rutile SnO2 was studied in r²SCAN, where its Fröhlich coupling α of the electrons equals 1.01, its binding of the electrons' large polaron equals 73.0 meV, its mass of the electrons' large polaron equals 0.263 mₑ, its Fröhlich coupling α of the holes equals 2.63, its binding of the holes' large polaron equals 195.5 meV and its mass of the holes' large polaron equals 2.592 mₑ.